Computed values

[r2SCAN meta-GGA] Rb5YO4 in Pmmn, (101) surface: surface energy = 0.29 J/m2
[r2SCAN meta-GGA] La3BiO6 (001) in C2/c, No. 15: surface energy = 0.50 J/m2
[r2SCAN meta-GGA] Ga2GeO5 (101) in P-1, No. 2: surface energy = 1.10 J/m2
[r2SCAN+rVV10] BiInTe in Pnma, (201) surface (remark: may be polar): surface energy = 0.50 J/m2
[r2SCAN meta-GGA] In2SnTe (101) in P-4m2, No. 115 (remark: perhaps lowered by a distortion): surface energy = 0.44 J/m2
[r2SCAN meta-GGA] Be8Sn8BiAs12P3 in C2, (11-1) surface (remark: may be polar): surface energy = 0.82 J/m2
[r2SCAN meta-GGA] YCo2Si2 (001) in I4/mmm, No. 139, ISPIN = 1: surface energy = 1.84 J/m2
[r2SCAN+rVV10] TaNi5 (310) in C2/m, No. 12, ISPIN = 1: surface energy = 2.77 J/m2
[r2SCAN meta-GGA] Sr16Rh8Ta7PO48 (101) in I4/m, No. 87 (remark: may be polar): surface energy = 1.51 J/m2
[r2SCAN+rVV10] Th4Ru7Sb6 (100) in Im-3m, No. 229: surface energy = 1.79 J/m2
[r2SCAN meta-GGA] ZrPd6Bi (113) in P4/mmm, No. 123: surface energy = 1.32 J/m2
[r2SCAN meta-GGA] SrPd2Pt3 (10-10) in P6/mmm, No. 191: surface energy = 1.56 J/m2
[r2SCAN+rVV10] 1T-TiSe2 in P-3m1, (0001) surface: surface energy = 0.19 J/m2
[r2SCAN meta-GGA] Fe3Co4 (001) in I4/mmm, No. 139: surface energy = 2.79 J/m2
[r2SCAN+rVV10] YTi3N4 (100) in Pm-3m, No. 221: surface energy = 1.14 J/m2
[r2SCAN meta-GGA] SrCaSn (102) in Pnma, No. 62: surface energy = 0.73 J/m2